Calculated properties

According to mTASK, SrO2 (space group No. 15) ((001)-plane biaxial strain: -2.25%, cell clamped out of plane) has a computed band-gap energy of 4.9 eV.
At the GW (G0W0 from r2SCAN) level, PdSrTe (space group No. 216) (same cell size and shape as CaPdTe) shows a computed band-gap energy of 1.2 eV.